- CaMnTiN3 [P4/nmm]: r²SCAN total magnetic moment per atom 0.00 μB per atom
- monoclinic Sc₄As₂S₃ [P2₁/m]: r2SCAN+rVV10 volume 21.1 Å³/atom
- hexagonal Ni₃GaSi₂ [P6/mmm]: r²SCAN total magnetic moment per atom 0.00 μB per atom
- orthorhombic YTi₃Sb₄ [Fmmm]: r2SCAN+rVV10 heat of formation -0.79 eV/atom
- trigonal TiNbNi₂ [P3m1]: r²SCAN (remark: the magnetic order is undecided) total magnetic moment per atom 0.39 μB per atom
- LiFe3Pt2O9 [P63/mcm]: r2SCAN+U volume 10.8 Å³/atom
- MgCoSb6 [P-1]: r2SCAN+rVV10 volume 26.3 Å³/atom
- tetragonal Co₉Al [P4/m]: r²SCAN heat of formation -0.08 eV/atom